As2Mg2SSr2 (No. 166) by HSE06 hybrid DFT → computed minimum direct band gap 2.78 eV
FInSe (No. 12) by HSE06 hybrid DFT → computed minimum direct band gap 2.24 eV, computed E_g^SOC 1.85 eV
Ca4OP2 (No. 139) by HSE06 hybrid DFT → computed minimum direct band gap 2.30 eV
AsGeInS (No. 186) by HSE06 hybrid DFT → computed minimum direct band gap 1.29 eV, computed E_g^SOC 1.19 eV
In2Se7Y4 (No. 11) by HSE06 hybrid DFT → computed minimum direct band gap 1.23 eV
GeOs4SnTi2 (No. 123) by HSE06 hybrid DFT → computed minimum direct band gap 0.63 eV, computed E_g^SOC 0.60 eV
Al7LiN6O2 (No. 55) by HSE06 hybrid DFT → computed minimum direct band gap 5.46 eV
Al4Ga2O9 (No. 165) by HSE06 hybrid DFT → computed minimum direct band gap 6.68 eV
LuNb3O6 (No. 182) by r2SCAN meta-GGA → computed minimum direct band gap 1.64 eV
AgLuS2 (No. 166) by HSE06 hybrid DFT → computed minimum direct band gap 3.56 eV, D_calc 5.57 g cm⁻³
Ba2CuNb2O10Ta (No. 123) by HSE06 hybrid DFT → computed minimum direct band gap 2.77 eV
BaS3Th (No. 62) by HSE06 hybrid DFT → computed minimum direct band gap 3.72 eV, computed E_g^SOC 3.50 eV
Fe8Se18Sn (No. 14) by HSE06 hybrid DFT → computed minimum direct band gap 1.05 eV
Ac2GaN3 (No. 36) by HSE06 hybrid DFT → computed minimum direct band gap 1.61 eV, computed E_g^SOC 1.19 eV
Bi3S4SbSe4 (No. 8) by HSE06 hybrid DFT → computed minimum direct band gap 1.43 eV
O11Rb2Sb4 (No. 12) by HSE06 hybrid DFT → computed minimum direct band gap 3.91 eV